Task: estimate the r2SCAN result for GaIn3As4 in P2/m, monoclinic.
Answer: ΔHf -0.06 eV per atom

Task: estimate the MACE-MPA-0 (machine-learned potential) result for TiAl2Si in I-4m2, tetragonal.
Answer: ΔHf -0.40 eV per atom

Task: estimate the BLYP result for NaBa2CsCl6 in R3, rhombohedral.
Answer: ΔHf -2.54 eV per atom

Q: What does PET-OMAD-S+D3(BJ) (machine-learned potential) give for Ga5NP4 in R3m, rhombohedral?
A: The ΔHf is -0.29 eV per atom.

Task: estimate the MACE-MPA-0 (machine-learned potential) result for Cd3Ga3Sb3Se2S in Cm.
Answer: ΔHf -0.39 eV per atom

Q: What does r2SCAN give for CsRb3O4 in C2, monoclinic?
A: The ΔHf is -1.12 eV per atom.

Task: estimate the r2SCAN result for BaCd3O4 in Cmmm, orthorhombic.
Answer: ΔHf -1.43 eV per atom

Task: estimate the PET-MAD-S 1.6 (machine-learned potential) result for NbRuIr2 in P4/mmm, tetragonal.
Answer: ΔHf -0.55 eV per atom

Task: estimate the HSE06 result for Ga3PAsSb in C2221, orthorhombic.
Answer: ΔHf -0.38 eV per atom

Q: What does TM give for Zr4CO3 in Pm-3m, cubic?
A: The ΔHf is -2.17 eV per atom.

Task: estimate the PBEsol result for Ge5C3 in R3m, rhombohedral.
Answer: ΔHf 0.47 eV per atom

Q: What does optPBE-vdW give for La2Pd2PNO2 in P4mm, tetragonal?
A: The ΔHf is -1.70 eV per atom.

Q: What does optB88-vdW give for Ba2Sr4Se3Te3 in C2/m, monoclinic (remark: doubtful: it includes the strain energy of another functional's geometry)?
A: The ΔHf is -1.99 eV per atom.

Q: What does SevenNet-l3i5+D3(BJ) (machine-learned potential) give for RbNa2LaI6 in R3?
A: The ΔHf is -1.67 eV per atom.

Task: estimate the RPA@r²SCAN result for NaLiZnTe2 in P3m1, trigonal.
Answer: ΔHf -0.95 eV per atom

Task: estimate the PBEsol result for NaPN2 in Fd-3m (remark: doubtful).
Answer: ΔHf -0.48 eV per atom

Q: What does r2SCAN give for InGa3P2As2 in Amm2, orthorhombic?
A: The ΔHf is -0.43 eV per atom.

Task: estimate the r2SCAN result for GaAlPSb in Pmc21, orthorhombic.
Answer: ΔHf -0.38 eV per atom

Q: What does r2SCAN give for AgCuTlInSe4 in I-4?
A: The ΔHf is -0.41 eV per atom.

Task: estimate the PBEsol result for CuAg in I41/amd.
Answer: ΔHf 0.11 eV per atom

Task: estimate the r²SCAN-L result for NbMo2AlC2 in P63/mmc, hexagonal (remark: doubtful: it includes the strain energy of another functional's geometry).
Answer: ΔHf -0.35 eV per atom

Q: What does BLYP give for BaSrBiSbO6 in Cm (remark: doubtful: it includes the strain energy of another functional's geometry)?
A: The ΔHf is -1.96 eV per atom.

Q: What does r2SCAN give for RbKAgRhH6 in P3m1, trigonal?
A: The ΔHf is -0.30 eV per atom.

Q: What does r²SCAN+rVV10 give for CdZn2S3 in Cmc21, orthorhombic?
A: The ΔHf is -0.95 eV per atom.